Computed values

formula & symmetry & system & experiment & method & result \\
\hline
TaGaSeCl$_4$ & C2 & - & - & r2SCAN & wavenumber of the lowest-lying optical phonon at the Brillouin zone centre (negative if imaginary) -27.17 cm-1; ε$_∞$ (isotropic average) 4.309; zero-frequency electronic refractive index (directional average) 2.076 \\
Ta$_2$Nb$_2$Pt & Cm & uniaxial strain ∥ [010]: +3.6%, transverse dimensions constant & - & r²SCAN+SOC & density of electronic states g(E) within roughly 0.2 eV on either side of the Fermi level 0.772 states/eV per atom \\
Ba$_2$ZrNbO$_6$ & Fm$\bar{3}$m & at 2 GPa & - & PBEsol+DMFT & largest local d moment surviving at long times in the paramagnet 0.259 Bohr magnetons; maximum instantaneous local moment of a d shell 1.458 Bohr magnetons; mass enhancement m*/m 1.254 \\
Ag2ZnGeSe2Te2 & C2 & - & - & HISS & cell volume per atom 27.5 Å^3/atom \\
CoFe2Cu2 & P2/m & - & - & PBEsol & theoretical bandgap energy 0.00 eV \\
Ca$_4$S$_3$Se & P4/mmm & - & - & r2SCAN & wavenumber of the lowest-lying optical phonon at the Brillouin zone centre (negative if imaginary) 76.61 cm-1; lattice thermal conductivity (κ$_{xx}$ + κ$_{yy}$ + κ$_{zz}$)/3 at room temperature 13.61 W/(m·K); 300 K lattice thermal conductivity (LTC) transverse to the c axis 15.83 W/(m·K); phonon thermal conductivity along the c-axis at room temperature 9.171 W/(m·K); average lattice thermal conductivity of the isotopically pure crystal at room temperature 14.36 W/(m·K) \\
V7Cr & P-4m2 & - & - & HISS & theoretical bandgap energy 0.00 eV \\
Mg$_2$Sc$_2$Ni & I4/mmm & biaxially strained by +1% in the (001) plane & - & r2SCAN & wavenumber of the lowest-lying optical phonon at the Brillouin zone centre (negative if imaginary) 116.6 cm-1 \\
Cd$_2$SeS & P3m1 & (2,2) superlattice & - & r2SCAN & lattice thermal conductivity (κ$_{xx}$ + κ$_{yy}$ + κ$_{zz}$)/3 at room temperature 7.140 W/(m·K); 300 K lattice thermal conductivity (LTC) transverse to the c axis 7.529 W/(m·K); phonon thermal conductivity along the c-axis at room temperature 6.360 W/(m·K); average lattice thermal conductivity of the isotopically pure crystal at room temperature 7.354 W/(m·K) \\
InGaZnO4 & R3m & +1% uniaxial strain along [0001] & unstrained InGaZnO4 (R-3m): band gap = 3.5 eV (single crystal) & HSE06 & theoretical lowest direct band-gap energy E$_{dir}$ 2.967 eV \\
SrBe2PAs & I4mm & - & - & r2SCAN & elastic constant C$_{13}$ 32.92 GPa; elastic constant C$_{33}$ 130.2 GPa; elastic constant C$_{44}$ 23.54 GPa; ν$_H$ 0.274; longitudinal wave speed c$_L$ in a polycrystal 5.506 km s⁻¹; speed of sound (shear waves, polycrystal) 3.071 km s⁻¹ \\
ZrAgZn$_2$ & Fm$\bar{3}$m & - & - & PBEsol & density of electronic states g(E) within roughly 0.2 eV on either side of the Fermi level 0.453 states/eV per atom; mean Fermi velocity ⟨v$_F$⟩ 5.064 10⁵ m/s; polycrystalline shear modulus in the Voigt-Reuss-Hill approximation 45.72 GPa; Young's modulus (Voigt–Reuss–Hill average) 121.7 GPa; elastic constant C$_{11}$ 158.2 GPa; elastic constant C$_{12}$ 100.6 GPa \\